intermetallic RuNi2Cu2Al5 [Amm2, No. 38]; DFT-r2SCAN; lattice parameter a 2.993 Å; b lattice parameter 4.082 Å; lattice parameter c 20.45 Å; density 6.387 g/cm3; mean nearest-neighbor separation 2.517 Å; mean bond length at the Ni site for 8-fold coordination 2.519 Å
YbAgGe (ytterbium silver germanide) [P-62m, No. 189]; HSE12; calculated energy band gap 0.00 eV; vs measured: band gap = 0 eV (ZrNiAl type, a metal, no gap)
AuCs5AsP [R3m, No. 160]; DFT-r2SCAN; polycrystalline shear wave velocity 1.110 km/s; ΘD (elastic) 109.1 K
SrCa3Sn4O12 [Pm], neutral O vacancy (site 3 of 8), 40-atom cell, from the pure elements; DFT-PBEsol; energy of formation 4.32 eV
stannite SnHgCu2Se4 [I-42m, No. 121], S_Se, 1 of 16 replaced; DFT-HSE06; calculated width of the largest electronic gap close to EF 0.392 eV; calculated E_LUMO − E_HOMO 0.392 eV; vs measured: undoped SnHgCu2Se4 (stannite, I-42m): band gap = 0.17 eV (300 K, direct)
Cu11Sb3 [Pm], Co substituting for Cu (site 6 of 6), 1 in 22; DFT-PBEsol; substitution energy E_sub 0.47 eV
Mg5MnS6 (magnesium manganese sulfide) [C2/m, No. 12]; DFT-PBEsol; ΔEf -1.32 eV atom⁻¹
intermetallic Sc3RuCo2Sn3 [P-62m, No. 189], (10-10) facet, 19.2 Å thick; DFT-HSE06; DOS near EF (about ±0.2 eV) 0.227 states/eV per atom; spin polarization near EF 43.51 %; maximum spin magnetic moment on a single atom 1.711 μB
intermetallic La9ScSn2 [P4/mmm, No. 123], neutral v_La (site 3 of 4), supercell of 24 atoms; r2SCAN+SOC; DOS near EF (about ±0.4 eV) 1.285 states/eV per atom
Y2ScAlN4 (yttrium scandium aluminum nitride) [C2/m, No. 12], La_Y, 1 of 8 replaced; DFT-PBEsol (remark: doubtful: the cells may differ in a second way, such as a distortion that only some of them made, so their differences needn't come from the stated change); substitution energy E_sub 1.70 eV
intermetallic TiNiAl6 [C2, No. 5]; DFT (LDA); DOS near EF (about ±0.4 eV) 0.417 states/eV per atom
α-Si3N4, Mg_Si (site 1 of 2), 1 of 12 replaced; PBEsol+SOC; cell spin magnetic moment 1.93 μB; maximum spin magnetic moment on a single atom 0.388 μB; largest orbital moment magnitude on any atom 0.000 μB